Q: What does HSE06+BSE give for Gd2CN2O2 in P-3m1, No. 164 ((0001) biaxial strain, ε∥ = +1.5%, ε⊥ = 0) (remark: doubtful)?
A: The ground-state direct-exciton binding energy is 0.700 eV and the refractive index n at 589 nm with electron-hole interaction is 2.045.

Task: estimate the DFT (PBEsol) result for Sc4RhCu2Pb in R-3m, No. 166.
Answer: density of electronic states g(E) within roughly 0.2 eV on either side of the Fermi level 0.772 states/eV per atom

Q: What does LAK give for BeMnS2 in I-42d, No. 122?
A: The total magnetic moment per atom is 0.00 μB/atom.

Q: What does PBEsol+DMFT give for ZnTi2O4 in Fd-3m, No. 227 (+1% biaxial strain parallel to (111))?
A: The long-time d-shell moment in the paramagnet (maximum over sites) is 0.426 μ_B, the largest instantaneous d-electron local moment is 1.358 μ_B and the quasiparticle mass enhancement 1/Z is 1.734.

Task: estimate the r2SCAN meta-GGA result for BaAgGa6 in P4/mmm, No. 123.
Answer: V/N 21.1 Å³ per atom

Q: What does r2SCAN+D4 give for C12H6N2O2S in P21/c, No. 14 (remark: doubtful: the result may have an error that comes from the set-up or the analysis)?
A: The harmonic average of the effective mass of holes over crystal directions is 3.271 m_0.

Task: estimate the r2SCAN meta-GGA result for Cu2CdSnTe4 in Pmm2.
Answer: density of electronic states g(E) within roughly 0.2 eV on either side of the Fermi level 0.069 states/eV per atom

Task: estimate the DFT-LDA result for C16H10ZnN4S4 in C2, No. 5.
Answer: harmonic average of the effective mass of holes over crystal directions 4.112 m_0

Task: estimate the r2SCAN0 result for Ba2CaS3 in P-3m1.
Answer: calculated Eg (direct) 4.346 eV

Q: What does r2SCAN meta-GGA give for Ba6MoWO12 in R-3, No. 148 (+1% biaxial strain parallel to (10-10))?
A: The electron band mass is 1.64 m_0.

Q: What does MACE-MPA-0 (machine-learned potential) give for TiRhCu2 in I4/mmm?
A: The formation energy per atom is -0.38 eV atom⁻¹.

Task: estimate the DFT (PBEsol) result for NiAs-type ScTe (-1% biaxial strain parallel to (10-10)).
Answer: density of electronic states g(E) within roughly 0.2 eV on either side of the Fermi level 0.777 states/eV per atom, E_strain 2.044 meV per atom and direction-averaged in-plane stress σip (positive for tension) -1.256 GPa

Task: estimate the HSEsol result for MnTaSe3 in P21/m (at 2 GPa).
Answer: largest atomic spin magnetic moment 4.068 μ_B

Task: estimate the DFT-LDA result for Al8Ge in I4/mmm, No. 139.
Answer: density of electronic states g(E) within roughly 0.2 eV on either side of the Fermi level 0.404 states/eV per atom

Q: What does rMS-RPBEl give for Nb2TiTa2C5 in R3m, No. 160 (remark: doubtful)?
A: The density of electronic states g(E) within roughly 0.2 eV on either side of the Fermi level is 0.300 states/eV per atom.

Task: estimate the HSE06 hybrid DFT result for LaZr2Pb in Cmcm.
Answer: V/N 28.6 Å³ per atom

Task: estimate the HSE06 hybrid DFT result for LaAlSe2 in Cm, No. 8.
Answer: minimum first-shell distance around Al 2.431 Å and maximum first-shell bond length around aluminum 2.584 Å

Q: What does optB88-vdW give for FeMnPt4Ni4 in P4mm, No. 99 (remark: not the ground state)?
A: The total magnetic moment per atom is 1.03 μB/atom.

Task: estimate the HSE06 hybrid DFT result for In3BN2P2 in P3m1, No. 156 (-2.4% biaxial strain parallel to (0001)).
Answer: calculated VBM–CBM gap 0.00 eV

Q: What does WC give for Y3CoZn2 in P4/mmm, No. 123 (1 GPa)?
A: The total magnetic moment per atom is 0.07 μB/atom.

Task: estimate the PET-OMAD-S+D3(BJ) (machine-learned potential) result for CSe2 in P42/mnm, No. 136 (0.5 GPa).
Answer: C44 0.84 GPa and Poisson's ratio (Voigt–Reuss–Hill average) 0.425

Task: estimate the rev-vdW-DF2 result for As2S3 in P-1, No. 2 ((001) biaxial strain, ε∥ = +2%, ε⊥ = 0).
Answer: electron band mass 0.67 m_0

Task: estimate the r2SCAN meta-GGA result for Y2Zn2In in P4/mbm, No. 127 (remark: doubtful: it includes the strain energy of another functional's geometry).
Answer: formation energy per atom -0.53 eV atom⁻¹

Q: What does HSE06 hybrid DFT give for ZrPdHg2 in P4/mmm (remark: doubtful)?
A: The Fermi-surface average of vF is 6.098 10⁵ m/s.